Calculated properties

AuPdTi2 (space group P4/mmm); DFT (r2SCAN); avg. Bader charge (Ti): 1.26 e; avg. Bader charge (Pd): -1.06 e; avg. Bader charge (Au): -1.45 e